Simulation summary

AuPtTh in P6̄m2, no. 187
functional: r²SCAN+rVV10
density: 15.75 g/cm³
energy above competing phases: 143 meV/atom
cohesive energy: 6.33 eV/atom
states at Fermi level: 0.84 per eV per atom

IrGeP in Pmn21, (100) surface
functional: DFT-r2SCAN
surface energy: 1.61 J/m²

RhScSr₃O₆ in R3̄c, no. 167
functional: DFT-r2SCAN
lattice thermal conductivity in its best direction at 300 K by the Boltzmann equation in r2SCAN: 10.02 W/(m K)

GaN in P4/nmm, no. 129
functional: r²SCAN+rVV10
magnetic moment: 0.00 μB per atom

PbCs₂SbF in R3m, no. 160
functional: DFT-HSE06
computed band gap: 0.93 eV

AlCd₂NaTe₄ in I4̄2m, no. 121
functional: DFT-r2SCAN
shear modulus: 11 GPa
Young's modulus: 29 GPa

CoMnGe₂ in P2₁, no. 4
functional: DFT-r2SCAN
volume: 13.0 Å³ per atom

TeO2 in Fdd2, wavelength: 193
functional: HSE06 with independent particles, at long wavelengths
long-wave refractive index by independent particles on HSE06's bands: 1.99
long-wave birefringence by independent particles on HSE06's bands: 0.294
measured: TeO2 (P41212): refractive index 2.35; TeO2 (tellurite, Pbca): size of the birefringence 0.35 (single crystal, at 671 nm)

In₂Ca₄O in I4₁/amd, no. 141
functional: DFT-r2SCAN
density: 4.03 g/cm³
energy above competing phases: 24 meV/atom
cohesive energy: 3.55 eV/atom
states at Fermi level: 0.14 per eV per atom

GaCuSi₂As₄ in I4̄, no. 82
functional: r²SCAN with the gap of HSE06, with independent particles
highest principal refractive index at 1550 nm: 3.62

BiSc₃Sb₂ in P3̄m1, no. 164, spin-orbit: if heavy
functional: the bands' velocities (r²SCAN, with PBEsol's spin-orbit correction)
plasma energy in r2SCAN: 2.49 eV

ordered Cd₀.₅Zn₀.₅Se in P4̄m2, no. 115
functional: r²SCAN+rVV10
shear modulus: 20 GPa
Young's modulus: 55 GPa